According to r²SCAN on r²SCAN+rVV10 geometries, an F atom (in C4F6; bonded to C; F-C 1.31 Å; one of 3 alike) of reacted hexafluorobutadiene (turned into C5H3F6 (with CH3 from the slab, on Si)) on α-cristobalite SiO2(101) surface with 4.9 Si-CH3 groups per nm² (areal coverage of 0.61 per square nanometer) (remark: other products may be lower) has a Bader charge on F in the ground state of -0.66 e, a Bader charge on core-ionised F, counting the hole's positive charge of 0.07 e, a core-hole-induced increase in the adsorbate's Bader electron count (overestimates CT) of 0.14 and a peak-to-peak variation of the initial-state fluorine 1s shift among like atoms of 0.55 eV.
According to r²SCAN on r²SCAN+rVV10 geometries, an F atom (bonded to Hf; one of 2 alike) of intact adsorbed HfF4 on Ru(0001) with one hcp-bound O atom per four top-layer Ru atoms (2×2 periodicity) (areal coverage of 0.99 per square nanometer) has a Bader charge on F in the ground state of -0.69 e, a Bader charge on core-ionised F, counting the hole's positive charge of 0.03 e, a core-hole-induced increase in the adsorbate's Bader electron count (overestimates CT) of 0.37 and a peak-to-peak variation of the initial-state fluorine 1s shift among like atoms of 0.20 eV.
At the r2SCAN level, F_Si at the (0001) stacking fault in TaSi2 (P6222) (displacement vector 1/6[2-1-10]) shows a Bader charge of F at the site nearest the fault plane of -0.80 e, a nearest-neighbour distance of F at the site closest to the fault plane of 2.18 Å, a Q_Bader(F), far from the fault of -0.80 e, a nearest-neighbor distance of F far from the fault of 2.176 Å and a relaxation volume far from the fault of 2.3 Å3.
According to r²SCAN on r²SCAN+rVV10 geometries, an F atom (in F4W; bonded to W; one of 2 alike) of reacted WF6 (split into F4W (on Si and Ti), F (on Si and Ti) and F (on Ti)) on clean C54 TiSi2(001) surface (areal coverage of 0.64 per square nanometer) (remark: the thin slab distorts; the surface is metastable, as it has a lower form; other products may be lower) has a Bader charge on F in the ground state of -0.62 e, a Bader charge on core-ionised F, counting the hole's positive charge of 0.01 e, a core-hole-induced increase in the adsorbate's Bader electron count (overestimates CT) of 0.83 and a peak-to-peak variation of the initial-state fluorine 1s shift among like atoms of 0.08 eV.
At the r²SCAN on r²SCAN+rVV10 geometries level, an F atom (bonded to C; one of 6 alike) of intact adsorbed octafluorocyclobutane on clean monoclinic HfO2(-111) surface (areal coverage of 0.76 per square nanometer) shows a Bader charge on F in the ground state of -0.65 e, a Bader charge on core-ionised F, counting the hole's positive charge of 0.08 e, a core-hole-induced increase in the adsorbate's Bader electron count (overestimates CT) of 0.07 and a peak-to-peak variation of the initial-state fluorine 1s shift among like atoms of 0.26 eV.
According to r²SCAN on r²SCAN+rVV10 geometries, an F atom (in C4F6, which has no bond to the surface; bonded to C; F-C 1.30 Å; one of 2 alike) of reacted octafluorocyclobutane (split into C4F6 (with no bond to the surface) and 2 × F (on Si)) on bare NiSi (010) substrate (Pnma axes, b < a, c) (areal coverage of 0.89 per square nanometer) (remark: the thin slab distorts; the surface is metastable, as it has a lower form; other products may be lower; a charge-transfer final state, so the main line may lie higher) has a Bader charge on core-ionised F, counting the hole's positive charge of 0.02 e and a core-hole-induced increase in the adsorbate's Bader electron count (overestimates CT) of 0.48.
According to r²SCAN on r²SCAN+rVV10 geometries, an F atom (bonded to C; one of 2 alike) of intact adsorbed CF3COOH on bare α-Al2O3(0001) (coverage 0.73 per nm²) (remark: at best metastable, as a reacted form is lower; a bond of the surface opens) has a Bader charge on F in the ground state of -0.64 e, a Bader charge on core-ionised F, counting the hole's positive charge of 0.09 e, a core-hole-induced increase in the adsorbate's Bader electron count (overestimates CT) of 0.18 and a peak-to-peak variation of the initial-state fluorine 1s shift among like atoms of 0.18 eV.
According to r²SCAN on r²SCAN+rVV10 geometries, an F atom (bonded to Ta; F-Ta 1.83 Å) of intact adsorbed TaF5 on bare Si(100), with buckled dimers (p(2×2)) (coverage 0.85 per nm²) (remark: partly dissociated, with a bond stretched by over 18%) has a Bader charge on F in the ground state of -0.60 e.
At the r²SCAN on r²SCAN+rVV10 geometries level, an F atom (bonded to C, and to Zr of the surface) of intact adsorbed hexafluoroacetylacetone (enol) on clean monoclinic ZrO2(-111) surface (areal coverage of 0.75 per square nanometer) (remark: at best metastable, as a reacted form is lower) shows a Bader charge on F in the ground state of -0.68 e, a Bader charge on core-ionised F, counting the hole's positive charge of 0.02 e and a core-hole-induced increase in the adsorbate's Bader electron count (overestimates CT) of 0.13.
According to r2SCAN, an extra F atom in amorphous TiSi (in one cell, at the highest saddle of the easiest endless path, with nearby atoms Si 1.93, Ti 2.13, Ti 2.37, Ti 2.54 Å away) (remark: a learned potential made the glass) has a Bader atomic charge q(F) of -0.94 e, an approximate partial atomic volume of fluorine of 9.9 Å3 and a maximum host-atom displacement d_max (found for silicon) of 1.62 Å.
At the r²SCAN on r²SCAN+rVV10 geometries level, an F atom (in C4F4; bonded to C; F-C 1.37 Å; one of 2 alike) of reacted hexafluorobutadiene (split into 2 × F (on Al) and C4F4 (on Al and Ni)) on bare NiAl (110) substrate (areal coverage of 1.08 per square nanometer) (remark: other products may be lower) shows a Bader charge on F in the ground state of -0.67 e, a Bader charge on core-ionised F, counting the hole's positive charge of 0.00 e, a core-hole-induced increase in the adsorbate's Bader electron count (overestimates CT) of 0.61 and a peak-to-peak variation of the initial-state fluorine 1s shift among like atoms of 0.31 eV.
At the r²SCAN on r²SCAN+rVV10 geometries level, an F atom (in HF, which has no bond to the surface; bonded to H; donating an H bond to O) of reacted hexafluorobutadiene (split into C4HF5 (with H from the slab, with no bond to the surface) and HF (with H from the slab, with no bond to the surface)) on fully oxygen-covered TiN(111), with the O adatoms extending the N sublattice and a third of them carrying H (areal coverage of 1.08 per square nanometer) (remark: an idealized termination; other products may be lower) shows a Bader charge on F in the ground state of -0.84 e, a Bader charge on core-ionised F, counting the hole's positive charge of -0.06 e and a core-hole-induced increase in the adsorbate's Bader electron count (overestimates CT) of 0.19.
At the r²SCAN on r²SCAN+rVV10 geometries level, an F atom (bonded to W, and to Mg of the surface; one of 4 alike) of intact adsorbed WF6 on bare MgO (100) substrate (areal coverage of 0.71 per square nanometer) (remark: a bond of the surface opens) shows a Bader charge on F in the ground state of -0.68 e.
According to r²SCAN on r²SCAN+rVV10 geometries, an F atom (bonded to W; one of 4 alike) of intact adsorbed WF6 on bare a-InGaZnO4 (areal coverage of 0.86 per square nanometer) (remark: one small patch, and a learned potential made the glass; partly dissociated, with a bond stretched by over 18%; a bond of the surface opens) has a Bader charge on F in the ground state of -0.56 e and a peak-to-peak variation of the initial-state fluorine 1s shift among like atoms of 0.50 eV.
According to r²SCAN on r²SCAN+rVV10 geometries, an F atom (bonded to Al of the surface) of reacted SiF4 (split into F3Si (on Al and N) and F (on Al)) on bare AlN(10-10) (coverage 1.08 per nm²) (remark: other products may be lower) has a Bader charge on F in the ground state of -0.86 e, a Bader charge on core-ionised F, counting the hole's positive charge of -0.03 e and a core-hole-induced increase in the adsorbate's Bader electron count (overestimates CT) of 0.15.
At the r2SCAN level, F_{i} migration in AlIr (Pm-3m) (rate-limiting transition state for 3D diffusion, F with 3 Al and 2 Ir neighbors) (remark: the real crystal is probably full of vacancies, unlike this ideal one) shows a q_Bader(F) of -0.92 e and a V_Bader(F) of 8.0 Å3.
At the r²SCAN on r²SCAN+rVV10 geometries level, an F atom (bonded to N of the surface) of reacted F2 (split into FH2N (with NH2 from the slab, with no bond to the surface) and F (on Si)) on (0001)-oriented β-Si3N4 with surface concentrations of 6.0 × 10¹⁴ NH2/cm² and 6.0 × 10¹⁴ NH/cm² (areal coverage of 0.67 per square nanometer) (remark: other products may be lower) shows a Bader charge on F in the ground state of -0.41 e.
At the r2SCAN level, the (F_{i}–Al_{Ga}) defect complex in GaN (charge -1, atom: F with 1 Al at 1.81 Å, 2 Ga at 2.00 to 2.01 Å and 3 N at 2.27 to 2.34 Å, part of the defect) shows a ground-state Bader charge of F of -0.89 e.
At the r²SCAN on r²SCAN+rVV10 geometries level, an F atom (bonded to Al of the surface; one of 2 alike) of reacted ClF3 (split into Cl (on Al and Ru), F (on Al and Ru) and 2 × F (on Al)) on bare RuAl (110) substrate (areal coverage of 1.00 per square nanometer) (remark: other products may be lower) shows a Bader charge on F in the ground state of -0.83 e, a Bader charge on core-ionised F, counting the hole's positive charge of -0.10 e, a core-hole-induced increase in the adsorbate's Bader electron count (overestimates CT) of 0.31 and a peak-to-peak variation of the initial-state fluorine 1s shift among like atoms of 0.08 eV.
At the r²SCAN on r²SCAN+rVV10 geometries level, an F atom (in C2F3O2; bonded to C; one of 3 alike) of the adsorbed product of the step OH* + CF3COOH → O2CCF3* + H2O on hydroxylated wurtzite ZnO(0001), with 5.6 bridging OH per nm² (coverage 0.92 per nm²) (remark: the slab has an unscreened polarization field; the product may have lower forms) shows a Bader charge on F in the ground state of -0.67 e, a Bader charge on core-ionised F, counting the hole's positive charge of 0.07 e, a core-hole-induced increase in the adsorbate's Bader electron count (overestimates CT) of 0.12 and a peak-to-peak variation of the initial-state fluorine 1s shift among like atoms of 0.09 eV.
At the r²SCAN on r²SCAN+rVV10 geometries level, an F atom (in C5HF6O2; bonded to C; one of 6 alike) of reacted hexafluoroacetylacetone (enol) (split into C5HF6O2 (on Ti) and H (on O)) on bare anatase TiO2(101) (coverage 0.86 per nm²) (remark: other products may be lower) shows a Bader charge on F in the ground state of -0.66 e, a Bader charge on core-ionised F, counting the hole's positive charge of 0.07 e, a core-hole-induced increase in the adsorbate's Bader electron count (overestimates CT) of 0.12 and a peak-to-peak variation of the initial-state fluorine 1s shift among like atoms of 0.11 eV.
At the r2SCAN level, an extra F atom in amorphous Ru50Ta50 (in one cell, at the highest saddle of the easiest endless path, with nearby atoms Ta 2.09, Ta 2.18, Ta 2.18, Ru 2.20 Å away) (remark: a learned potential made the glass) shows a Bader atomic charge q(F) of -0.83 e, an approximate partial atomic volume of fluorine of 9.9 Å3 and a maximum host-atom displacement d_max (found for ruthenium) of 0.75 Å.
At the r2SCAN level, the (F_{i}–Sn_{Ge}) defect complex in Ge (at the measured lattice, charge -1, atom: F with 1 Sn at 2.33 Å and 9 Ge at 2.47 to 2.94 Å, part of the defect) shows a ground-state Bader charge of F of -0.86 e.
At the r²SCAN on r²SCAN+rVV10 geometries level, an F atom (in C5HF6O2; bonded to C; one of 6 alike) of reacted hexafluoroacetylacetone (enol) (split into C5HF6O2 (on Mo) and H (on O)) on O(2×1)/Mo(110) with threefold-hollow adsorption at θ_O = 0.5 (areal coverage of 0.89 per square nanometer) (remark: other products may be lower) shows a Bader charge on F in the ground state of -0.68 e, a Bader charge on core-ionised F, counting the hole's positive charge of 0.04 e, a core-hole-induced increase in the adsorbate's Bader electron count (overestimates CT) of 0.59 and a peak-to-peak variation of the initial-state fluorine 1s shift among like atoms of 0.32 eV.